RPBE//rev-vdW-DF2 run on *AlCl4 → *AlCl3 + *Cl on the Al/Ru-terminated RuAl(110) facet finished: forward barrier Ea,fwd, referenced to the adsorbed reactant = 0.31 eV
r²SCAN+rVV10//rev-vdW-DF2 run on formation of cyclo[CCCH2CH2CH(O)CCHCH]* and H* from cyclo[CCCH2CH2CH(O)CCH2CH]* on the Ir(100) facet (remark: the same calculation in rev-vdW-DF2 missed its lab check) finished: forward barrier Ea,fwd, referenced to the adsorbed reactant = 0.60 eV
optB88-vdW//rev-vdW-DF2 run on surface reaction SiF3CH3_ads → SiF2CH3_ads + F_ads on NiSi(010) terminated by both Ni and Si atoms (axis convention b < a < c) (remark: the same calculation in rev-vdW-DF2 missed its lab check) finished: forward barrier Ea,fwd, referenced to the adsorbed reactant = 0.82 eV, ETS relative to the gas-phase reactant = 0.46 eV
optB88-vdW//rev-vdW-DF2 run on splitting of surface-bound CH3CH2OH into surface-bound CH2CH2OH and one hydrogen adatom on rhodium (111) precovered with methylcyclopentadienyl at an areal density of 1.9 nm⁻², 1.57 nm² cell (remark: the same calculation in rev-vdW-DF2 missed its lab check on clean surfaces' barriers) finished: forward barrier Ea,fwd, referenced to the adsorbed reactant = 0.84 eV, activation energy of the reverse reaction from the separately adsorbed products = 0.74 eV
r²SCAN+rVV10//rev-vdW-DF2 run on Ni(CO)4* → Ni(CO)3* + CO* on I-precovered, Si-terminated NiSi2(111) (5.2 I/nm²), 1.15 nm² cell (remark: the same calculation in rev-vdW-DF2 missed its lab check on clean surfaces' barriers; only an estimate, as no saddle converged) finished: forward barrier Ea,fwd, referenced to the adsorbed reactant = 0.67 eV, ETS relative to the gas-phase reactant = 0.23 eV
RPBE//rev-vdW-DF2 run on C2H5* → C2H4* + H* on Al/Cu-terminated θ-CuAl2(101) finished: forward barrier Ea,fwd, referenced to the adsorbed reactant = 1.42 eV
RPBE//rev-vdW-DF2 run on reaction HCOOH* → COOH* + H* on Ru(10-15) precovered with 1.2 DMPD per nm², 1.69 nm² cell, dmpd: 2,4-dimethylpentadienyl finished: forward barrier Ea,fwd, referenced to the adsorbed reactant = 0.24 eV, activation energy of the reverse reaction from the separately adsorbed products = 0.83 eV
RPBE//rev-vdW-DF2 run on splitting of surface-bound SiCl4 into adsorbed SiCl3 and one chlorine adatom on the silicon-terminated (10-12) face of NbSi2 precovered with 16.3 fluorine atoms per square nanometer, 1.53 nm² cell (remark: the surface itself rearranges; the layer rearranges into a lower form than its reference; the layer has a lower arrangement that the search missed; the barrier may be too high, as the path starts above the reactants' lowest state; counts from the reactant's rearranged layer; the top may be too high, as its layer is in a higher form than the reactant's; may include a further rebuilding of the surface; the reactant is unbound in this method, so this means little) finished: forward barrier Ea,fwd, referenced to the adsorbed reactant = 4.55 eV
r²SCAN+rVV10//rev-vdW-DF2 run on reaction CNH2* → NH2* + C* on Sc/Si-terminated ScSi(010) (axes c < a < b) (remark: the same calculation in rev-vdW-DF2 missed its lab check) finished: forward barrier Ea,fwd, referenced to the adsorbed reactant = 0.87 eV
rev-vdW-DF2 run on splitting of chemisorbed AlH2Cl into adsorbed AlH2 and a chlorine adatom on Al-terminated Ni2Al3(10-11) (remark: this method missed its lab check) finished: forward barrier Ea,fwd, referenced to the adsorbed reactant = 0.21 eV, ETS relative to the gas-phase reactant = -2.11 eV
optB88-vdW//rev-vdW-DF2 run on SiH4* → SiH3* + H* on Co/Si-terminated CoSi(100) with 3.4 preadsorbed CO per nm², 1.17 nm² cell (remark: the same calculation in rev-vdW-DF2 missed its lab check on clean surfaces' barriers; it may split as it lands) finished: forward barrier Ea,fwd, referenced to the adsorbed reactant = 0.25 eV
optB88-vdW//rev-vdW-DF2 run on the reaction HfBr* → Hf* + Br* on Hf/N-terminated HfN(100) (remark: the same calculation in rev-vdW-DF2 missed its lab check) finished: forward barrier Ea,fwd, referenced to the adsorbed reactant = 0.58 eV
RPBE//rev-vdW-DF2 run on reaction Co(Me-amd)2* → Co(CH3NC(CH2)NCH3)(Me-amd)* + H* on Si-terminated CoSi2(111) precovered with 2.7 N(CH3)2 per nm², 1.49 nm² cell, Me-amd: N,N'-dimethylacetamidinate (remark: an adsorbed state may be short-lived; the reactant is unbound in this method, so this means little) finished: forward barrier Ea,fwd, referenced to the adsorbed reactant = 1.08 eV
rev-vdW-DF2 run on reaction Ti(N(CH3)2)2Cl2* → Ti(N(CH3)2)2Cl* + Cl* on Al-terminated γ-TiAl(110) precovered with 7.3 Cl per nm², 1.37 nm² cell (remark: this method missed its lab check on clean surfaces' barriers; the surface itself rearranges; the layer rearranges into a lower form than its reference; the layer has a lower arrangement that the search missed; the saddle has no imaginary mode on a rigid slab; counts from the reactant's rearranged layer; the top may be too high, as its layer is in a higher form than the reactant's; the search may have missed a lower arrangement of the layer; may include a further rebuilding of the surface; the layer is metastable) finished: forward barrier Ea,fwd, referenced to the adsorbed reactant = 0.57 eV
optB88-vdW//rev-vdW-DF2 run on reaction Mo((CH3)3CN)2(N(CH3)2)2* → Mo((CH3)3CN)2(CH3NCH2)(N(CH3)2)* + H* on Mo(110) precovered with 2.3 (CH3)3CN per nm², 1.75 nm² cell (remark: the same calculation in rev-vdW-DF2 missed its lab check on clean surfaces' barriers) finished: forward barrier Ea,fwd, referenced to the adsorbed reactant = 0.67 eV
rev-vdW-DF2 run on splitting of chemisorbed MoI3 into adsorbed MoI2 and an iodine adatom on Si-terminated Mo5Si3(110) (remark: this method missed its lab check; close to its periodic image, so may depend on the cell's size; the barrier may be too low, as DFT didn't follow the whole path) finished: forward barrier Ea,fwd, referenced to the adsorbed reactant = 0.33 eV
RPBE//rev-vdW-DF2 run on the reaction CH3C(CH3)NCHCHN* → CH3C(CH2)NCHCHN* + H* on Al-terminated NiAl(100) finished: forward barrier Ea,fwd, referenced to the adsorbed reactant = 1.03 eV
optB88-vdW//rev-vdW-DF2 run on CCHCC* → CCHC* + C* on an Si-terminated (210) surface of HfSi, with the axis convention b < c < a (remark: the same calculation in rev-vdW-DF2 missed its lab check) finished: forward barrier Ea,fwd, referenced to the adsorbed reactant = 1.26 eV
r²SCAN+rVV10//rev-vdW-DF2 run on the reaction ZrCpCl3* → Zr(cyclo[CCHCHCHCH])Cl3* + H* on Al-terminated D023-ZrAl3(110) (remark: the same calculation in rev-vdW-DF2 missed its lab check; further bonds break past the saddle) finished: forward barrier Ea,fwd, referenced to the adsorbed reactant = 0.90 eV, ETS relative to the gas-phase reactant = -0.82 eV
RPBE//rev-vdW-DF2 run on dissociation of adsorbed WO2Cl2 into adsorbed WO2Cl and Cl on H-covered, Si-terminated tetragonal WSi2(112) (7.2 H nm⁻²), 1.24 nm² cell (remark: the layer rearranges into a higher form than its reference, and a lower one may exist; the saddle has no imaginary mode on a rigid slab) finished: forward barrier Ea,fwd, referenced to the adsorbed reactant = 0.50 eV
r²SCAN+rVV10//rev-vdW-DF2 run on reaction acac* → CH3C(CH)O* + CH3CO* on Al/Cu-terminated η2-CuAl(001) (axes b < c < a), acac: acetylacetonate (remark: the same calculation in rev-vdW-DF2 missed its lab check) finished: forward barrier Ea,fwd, referenced to the adsorbed reactant = 0.67 eV
RPBE//rev-vdW-DF2 run on dissociation of adsorbed Al(CH3)2Cl into adsorbed Al(CH3)Cl and CH3 on mixed Al/Rh-terminated RhAl(110) precovered with 15.8 aluminum atoms per nm², 1.01 nm² cell (remark: the surface itself rearranges) finished: forward barrier Ea,fwd, referenced to the adsorbed reactant = 0.00 eV, ETS relative to the gas-phase reactant = -0.48 eV, change in transition-state energy from the clean surface, with both energies relative to the gas = 0.06 eV